First-principles data

Sc2Mn2CoAl (C2/m, #12); PBEsol+SOC; density of states within about 0.4 eV of the Fermi energy: 0.990 states/eV per atom; largest atomic spin magnetic moment: 0.784 μB; maximum on-site orbital magnetic moment (absolute value): 0.050 μB
Ge3Sn5 (Fmm2, #42); OFR2; density of states within about 0.4 eV of the Fermi energy: 0.086 states/eV per atom
HfZrSe2Te2 (P3m1, #156), neutral antisite tellurium on the selenium sublattice (site 2 of 4), calculated in a cell of 48 atoms; rev-vdW-DF2; density of states within about 0.4 eV of the Fermi energy: 0.244 states/eV per atom
Sn4Si4C3Ge5 (P1, #1), bismuth-on-germanium substitution (site 1 of 5), on 1 of 10 sublattice sites; AM05; density of states within about 0.4 eV of the Fermi energy: 0.168 states/eV per atom